PET-OMAD-S+D3(BJ) (machine-learned potential) run on ordered GaSe0.5S0.5 (No. 187), P-6m2 ordering, 0% unlike pairs finished: configurational energy relative to the ordered P-6m2 structure containing 33% unlike pairs = 0.499 meV per atom